compound	space group	system	expt.	theory	remark	result
monoclinic Ge6 Si9 Sn1	Pm, #6	neutral interstitial hydrogen (H_i), 32-atom cell, from the pure elements	-	rev-vdW-DF2	doubtful: it includes the strain energy of another functional's geometry	energy of formation 1.51 eV
ilmenite-type LiNbO3	R-3	Sb substituting for Nb, 1 in 8	undoped LiNbO3 (R3c): optical gap 3.7 eV (single crystal)	r2SCAN+D3(BJ)	-	calculated max. energy gap near EF 4.056 eV; calculated E_LUMO − E_HOMO 4.056 eV
tetragonal Co4 Pd1 Sc5	P4/mmm, #123	(110) slab, 4.3 Å film	-	r2SCAN+rVV10	-	surface energy 1.82 J/m^2
tetragonal In8 Zn1	I4/mmm, #139	(110) slab, 14.0 Å film	-	GGA-PBEsol	-	average nearest-neighbor distance 3.160 Å; slab thickness d between the centres of the outermost atoms 11.49 Å; minimum distance between any two atoms 3.123 Å
double perovskite Ba2InSbO6	-	-	-	r2SCANh	-	calculated max. energy gap near EF 2.406 eV; calculated E_LUMO − E_HOMO 2.406 eV
LaRh2CoGa4	R-3m	neutral Ga-on-La antisite, 32-atom cell, from the pure elements	-	N12	doubtful: it includes the strain energy of another functional's geometry	energy of formation 3.26 eV
rhombohedral Al1 Fe1 Mn1 Mo1 V1	R3m, #160	(11-20) slab, 6.1 Å film	-	GGA-PBEsol	-	surface energy 2.91 J/m^2
tetragonal Co5 Nb1 Ni1 Ta1	P4/mmm, #123	neutral nickel-site vacancy (VNi), 32-atom cell, from the pure elements	-	r²SCAN	-	energy of formation 2.24 eV
hexagonal As1 C2 Hf4 In1	P-6m2, #187	(11-20) slab, 8.3 Å film	-	r²SCAN	-	surface energy 2.18 J/m^2
MgCd6ZnSe8	P-42m	neutral Cd vacancy (site 2 of 3), 32-atom cell, from the pure elements	-	PET-OMat-S (machine-learned potential)	-	energy of formation 3.25 eV
trigonal C1 Si1 Ta1 V1	P-3m1, #164	neutral tantalum self-interstitial (Ta_i), 32-atom cell	-	MS0	-	density of states within about 0.4 eV of the Fermi energy 0.432 states/eV per atom
orthorhombic Ca1 Li1 Sb1	Pnma, #62	(001) slab, 12.3 Å film	-	HSE12	-	calculated bandgap 1.43 eV